Simulation summary

| formula | space group | theory | result |
|---|---|---|---|
| Ni2NBr | P3m1, trigonal | DFT-PBEsol | formation energy 0.2 eV/atom |
| NiRu2Co | P-6m2, hexagonal | DFT-PBEsol | density of states within about 0.2 eV of the Fermi level 1.073 states/eV per atom; mean Fermi velocity 3.493 10⁵ m/s; spin polarisation near the Fermi level 5.90 %; largest spin moment on one atom 0.947 μB; Drude plasma energy (mean over directions) 6.297 eV; Drude plasma energy (in the basal plane) 7.026 eV |